Simulation summary

crystal	space group	system	functional	remark	result
HfZrS2Se2	-	sheet, -1.5% biaxial strain in its plane	PBE	-	average nearest-neighbour interatomic distance 2.593 Å; thickness d from the bottommost to the topmost atom 3.287 Å; d_min(Zr–first shell) 2.567 Å; first-shell Zr bond distance (max.) 2.694 Å
HfZrO4 (HZO)	Cmmm, orthorhombic	-	optB88-vdW	doubtful: it includes the strain energy of another functional's geometry	E_f -3.78 eV/atom
Li3SeS2	P4/mmm	at 10 GPa	PBE	-	density of states N(E) averaged over approximately EF ± 0.2 eV 0.259 states/eV per atom
Ge9Si5	R3m, rhombohedral	(0001) plane strained biaxially by +0.8%	PBEsol	-	calculated smallest direct gap 0.422 eV
MnCrGe2	Fm-3m, cubic	-	LDA	-	lowest zone-center optical phonon frequency (negative if imaginary) 145.2 cm-1
Al4P2AsSb	P-42m	-	GFN1-xTB (tight binding)	-	Hill shear modulus 23.67 GPa; Hill Young's modulus EH 62.85 GPa; single-crystal elastic constant C11 87.86 GPa; single-crystal elastic constant C12 49.54 GPa; single-crystal elastic constant C13 46.78 GPa; single-crystal elastic constant C33 84.74 GPa
Hf2PtNiGe2	P-4m2, tetragonal	-	PET-MAD-S 1.6 (machine-learned potential)	without LO-TO splitting	maximum zone-center phonon frequency (no LO-TO splitting) 242 cm-1
YScAlN3	I4mm, tetragonal	-	LDA	-	calculated band gap Eg 0.33 eV